Calculations on the reaction Si2H6(g) → Si2H5* + H* (dissociative adsorption) at neighbouring atoms of two dimers in one row (bare Si and bare Si) on otherwise hydrogen-covered silicon (001)-(2×1) surface (surface cell area 2.36 nm²) with r2SCAN+rVV10 yield a zero-point vibrational energy (ZPVE) correction to the adsorption energy of the reactant before it reacts of 0.02 eV and a ΔZPE of reaction (separated reactants → product) of 0.05 eV.

Calculations on a pseudomorphic Cu monolayer on W(110) with r2SCAN+rVV10 (remark: the added element's arrangement is assumed) yield an electron work function of 4.49 eV.

With PBEsol ΔSCF on r2SCAN+rVV10 geometries, we obtain for an N atom (bonded to 2 C and Hf, and to Si of the surface; one of 3 alike) of intact adsorbed Hf(NEtMe)4 on clean Si-Co-Si trilayer-terminated CoSi₂(111) (θ = 0.91 nm⁻²) (remark: its lab check passed, but had no case like this) a N 1s core-level binding energy relative to EF (calibrated against one experimental peak) of 399.05 eV.

Calculations on gas-phase negative ion formation via e⁻ + BiF₅ → BiF₄⁻ + F with r2SCAN-D4//ωB97X-D3(BJ) (remark: not checked against measurements) yield a thermodynamic energy threshold E_thr at 0 K of -2.52 eV.

With B2GP-PLYP-D3(BJ)//ωB97X-D3(BJ), we obtain for the gas-phase dissociative ionization e⁻ + GeH2(iPr) → GeH(iPr) + H⁺ + 2 e⁻ (remark: not checked against measurements) a thermodynamic energy threshold E_thr at 0 K of 15.94 eV.

With DD-r2SCAN, we obtain for S replacing O (SO) in InGaZnO₄ (space group No. 10) (no cation disorder, O site with first shell of 3 In + 1 Zn at mean distance 2.12 Å, net spin moment 0 μB in charge state +4 and 1 μB in charge state +3) (remark: it has rearranged away from the named sites; one charge is never the lowest (negative U); an unsure charge correction) a generalised configuration coordinate offset ΔQ between the +4 and +3 charge states of 5.71 amu^½ Å and a ΔR_max between charge states +4 and +3 of 0.50 Å.

Calculations on the aqueous cleavage of the Si-N bond of Si(NH2)3-NHBH2 (a cluster model of SiBN) by HF with H3O⁺ (3 further explicit waters, etchant at 1 mol/L, its parts already together, associative path) with LC-ωPBE-D3(BJ)/SMD//B3LYP-D4 (remark: this method missed its lab check; probably overstates the barrier, as another protonated group would leave first; ωB97M-V's Si-N barriers are far below those from measured etch rates) yield a ΔG‡(25 °C, largest rise from reactants or any earlier minimum) of 117.8 kJ mol⁻¹ and a log10(k_Eyring/s⁻¹) per bond at 25 °C with 1 mol/L pre-associated etchant of -7.8.

With transition-state theory with Eckart tunneling on ωB97M-V//ωB97X-D3(BJ), we obtain for the formation of Ni(CH₃N(CH₃)CHCH(CH₃)O)(dmap) and H₂ from Ni(dmap)2 and atomic hydrogen by gas-phase abstraction (dmap: 1-dimethylamino-2-propoxide) (remark: not checked against measurements; spin-contaminated) a log₁₀[k∞(100 °C)/(cm³ molec⁻¹ s⁻¹)] of -14.5, a log₁₀[k∞(200 °C)/(cm³ molec⁻¹ s⁻¹)] of -13.6, a log₁₀[k∞(300 °C)/(cm³ molec⁻¹ s⁻¹)] of -13.1 and a log₁₀[k∞(400 °C)/(cm³ molec⁻¹ s⁻¹)] of -12.6.